DFT results

crystal & symmetry & system & method & remark & surface energy σ [J m⁻²] \\
\hline
rhombohedral CoPtNiSi₃ (112̄0) & R3m, rhombohedral & film 3.7 angstroms in thickness & HSE06 & doubtful: it includes the strain energy of another functional's geometry & 1.55 \\
La$_{2}$NiGa$_{6}$ & Fm$\bar{3}$m & (111) surface, film 20.4 angstroms in thickness & BEEF-vdW & doubtful: it includes the strain energy of another functional's geometry & 1.09 \\
ScHf$_{2}$NiCu$_{2}$Al$_{3}$ & Amm2 & (010) surface, film 22.3 angstroms in thickness & r²SCAN+rVV10 & doubtful: it includes the strain energy of another functional's geometry & 2.48 \\
Ag2ZnIn2S5 & Cm & (010) surface, 6.0 Å film & optPBE-vdW & doubtful: it includes the strain energy of another functional's geometry & 0.58 \\
RbK3Na2As2 & P3m1 & (11-20) surface, 5.3 Å film & PET-OMat-S (machine-learned potential) & - & 0.18 \\
MgAg$_{2}$SiTe$_{4}$ & I$\bar{4}$2m & (100) surface, film 6.3 angstroms in thickness & r²SCAN & doubtful: the cells may differ in a second way, such as a distortion that only some of them made, so their differences needn't come from the stated change & 0.18 \\
AuAl & Pnma & (010) surface, film 5.3 angstroms in thickness & LDA+SOC & - & 1.42 \\
Sn4GeTe5 & I4 & (100) surface, 14.7 Å film & r²SCAN+SOC & doubtful: it includes the strain energy of another functional's geometry & 0.23 \\
ZrCu$_{3}$ & P6$_{3}$/mmc & (0001) surface, film 6.3 angstroms in thickness & HSE06 & doubtful: it includes the strain energy of another functional's geometry & 1.74 \\
K5 P2 Rb1 (11$\bar{2}$0) surface & P3m1 & 8.5-Å-thick slab & PET-OMAD-S (machine-learned potential) & - & 0.22 \\
YCuS2 & P3m1 & (11-20) surface, 5.8 Å film & vdW-DF-cx & doubtful: it includes the strain energy of another functional's geometry & 0.98 \\
MgScIr$_{2}$Ga$_{2}$ & P$\bar{3}$m1 & (11$\bar{2}$0) surface, film 6.5 angstroms in thickness & PET-OMat-S (machine-learned potential) & - & 1.41 \\
Ti4Nb2CN5 & C2/m & (100) surface, 13.6 Å film & HSEsol & doubtful: it includes the strain energy of another functional's geometry & 2.87 \\
Mg$_{6}$Ir$_{2}$Rh & P$\bar{3}$m1 & (0001) surface, film 8.4 angstroms in thickness & r²SCAN & - & 1.18 \\
Ta$_{2}$RuAl$_{3}$ & P6$_{3}$/mmc & (10$\bar{1}$0) surface, film 4.4 angstroms in thickness & r²SCAN+SOC & doubtful: it includes the strain energy of another functional's geometry & 2.14 \\
BeCN2 & I-42d & (110) surface, 10.9 Å film & HSE06 & - & 0.23 \\
monoclinic AuTe₂Cl (0 1 0) & Cm, monoclinic & film 6.0 angstroms in thickness & PBEsol & - & 0.42 \\
Ra$_{2}$MgF$_{6}$ & I4/mmm & (100) surface, film 8.2 angstroms in thickness & r²SCAN+D4+SOC & doubtful: it includes the strain energy of another functional's geometry & 0.62 \\
chalcopyrite Ga$_{2}$AsSb & - & (110) surface, film 4.2 angstroms in thickness & r²SCAN & - & 0.49 \\
LaSn & Cmcm & (001) surface, film 8.8 angstroms in thickness & r²SCAN+SOC & doubtful: it includes the strain energy of another functional's geometry & 0.81 \\
In$_{3}$Se & R$\bar{3}$m & (11$\bar{2}$0) surface, film 3.9 angstroms in thickness & r²SCAN & - & 0.36 \\
Hf$_{4}$TiC$_{5}$ & I4/m & (100) surface, film 7.2 angstroms in thickness & HSE06 & doubtful: it includes the strain energy of another functional's geometry & 2.53 \\
Sc$_{3}$Rh$_{4}$Zn & R$\bar{3}$m & (10$\bar{1}$0) surface, film 3.8 angstroms in thickness & HSE06 & doubtful: it includes the strain energy of another functional's geometry & 1.96 \\
CaF2-type platinum dialuminide & - & (311) surface, film 3.6 angstroms in thickness & MACE-MPA-0 (machine-learned potential) & - & 1.51 \\
CaCuAs & P$\bar{6}$m2 & (11$\bar{2}$0) surface, film 4.1 angstroms in thickness & PBEsol & - & 1.08 \\
Ru$_{3}$Co & P6$_{3}$/mmc & (10$\bar{1}$0) surface, film 9.1 angstroms in thickness & PBEsol & - & 3.30 \\
Y$_{2}$PdAuAl$_{4}$ & Amm2 & (010) surface, film 6.5 angstroms in thickness & SCAN+rVV10 & doubtful: it includes the strain energy of another functional's geometry & 1.75 \\
tetragonal triuranium silicide & - & (101) surface, film 4.8 angstroms in thickness & MACE-MPA-0 (machine-learned potential) & - & 1.51 \\
FrNaH$_{2}$ & P4/nmm & (100) surface, film 18.0 angstroms in thickness & PBEsol & - & 0.23 \\
Cs2TeCl4Br2 & I4/mmm & (101) surface, 12.2 Å film & PBEsol & - & 0.06 \\
Pd$_{5}$S$_{2}$ & C2/c & (001) surface, film 8.0 angstroms in thickness & PET-OMAD-S (machine-learned potential) & - & 0.88 \\
Ba$_{3}$LaAg$_{4}$ & P4/mmm & (110) surface, film 5.6 angstroms in thickness & MACE-MPA-0 (machine-learned potential) & - & 0.38 \\